Q: What does DFT-LDA give for tetragonal In2Cu2BiSb (P-4m2, no. 115) (P = 2 GPa) (remark: doubtful: the k-mesh, or the interpolation on it, may be too coarse)?
A: The density of states within about 0.2 eV of the Fermi level is 0.472 states/eV per atom.

Q: What does r²SCAN+rVV10 give for hexagonal ScAl3C3 (P63/mmc, no. 194)?
A: The calculated band gap is 0.3 eV.

Task: estimate the HSE06 hybrid DFT result for rhombohedral CaLa2PbO6 (R-3, no. 148).
Answer: bulk modulus 90 GPa

Q: What does GGA-PBEsol give for Sr2ScAuO6 (Fm-3m) (remark: doubtful)?
A: The mean electron mass is 0.52 electron masses.

Task: estimate the r2SCAN meta-GGA result for Ca2RuO4 (Cmce) (at 12 GPa).
Answer: longest distance from O to its first shell of neighbours 2.214 Å and change in volume -6.471 %

Q: What does HISS give for orthorhombic Mg2CdY3Cu3 (Amm2, no. 38) (biaxially strained by -2.25% in the (001) plane)?
A: The density of states within about 0.2 eV of the Fermi level is 0.603 states/eV per atom, the energy relative to the unstrained cell is 7.288 meV/atom and the mean in-plane stress, positive in tension is -2.354 GPa.

Task: estimate the HSE06 hybrid DFT result for triclinic La2AgAuO4 (P-1, no. 2) (uniaxial strain ∥ [010]: +1%) (remark: doubtful).
Answer: hole mass (harmonic mean over directions) 0.857 m_e

Q: What does PET-MAD-S 1.6 (machine-learned potential) give for TlRbK2Cl4 (P2/m)?
A: The energy of formation is -2.0 eV per atom.

Q: What does GGA-PBEsol give for Cs4Mg2Cd2Sb3P (Fmm2) (at 1.5 GPa)?
A: The volume is 32 Å³ per atom.

Task: estimate the r²SCANh result for rhombohedral AuVO3 (R-3, no. 148).
Answer: onset of strong absorption (10 per μm) 2.059 eV, reflectance at 589 nm 37.54 %, refractive index at 589 nm 4.078, extinction coefficient at 589 nm 0.577, refractive index at 193 nm 1.507 and extinction coefficient at 193 nm 1.423

Q: What does rVV10 give for Pb4Sb6S13 (P1) (at 0.5 GPa)?
A: The hole mass (harmonic mean over directions) is 1.256 m_e.

Q: What does MACE-MPA-0 (machine-learned potential) give for trigonal LaYAl2O6 (P-3m1, no. 164)?
A: The elastic constant C44 is 114.7 GPa and the Poisson's ratio (Hill average) is 0.389.

Task: estimate the GGA-PBEsol result for Cd8SeTe7 (Pmm2).
Answer: volume 33 Å³ per atom

Task: estimate the r2SCAN meta-GGA result for Co6In2SnSb (P-6m2).
Answer: density of states within about 0.2 eV of the Fermi level 0.857 states/eV per atom, spin polarisation near the Fermi level -61.38 % and largest spin moment on one atom 1.805 μB

Q: What does PET-OMat-S (machine-learned potential) give for rhombohedral Sc4PtAu2Ga (R-3m, no. 166) (fixed Sc4PtCu2Ga cell)?
A: The shear modulus (Hill average) is 39.99 GPa, the Young's modulus (Hill average) is 109.6 GPa, the elastic constant C11 is 208.6 GPa, the elastic constant C12 is 120.7 GPa, the elastic constant C13 is 96.50 GPa and the elastic constant C33 is 222.1 GPa.

Q: What does r2SCAN meta-GGA give for trigonal MgCd2O3 (P3m1, no. 156)?
A: The volume is 15 Å³ per atom.